DFT results

| crystal | symmetry | measured | functional | result |
|---|---|---|---|---|
| Cs2Bi2PaS6 | No. 12 | - | r2SCAN+rVV10 | m_e* 1.20 mₑ |
| ternesite (Ca5Si2O8(SO4)) | - | density 2.95 g/cm³ (silicocarnotite type, single crystal, measured density) | DFT (r2SCAN) | rigidity modulus 40.7 GPa; tensile modulus 104 GPa; lateral contraction ratio ν 0.28; mass density 2.99 g/cc; incompressibility K 77.3 GPa; Ranganathan–Ostoja-Starzewski anisotropy index 0.26 |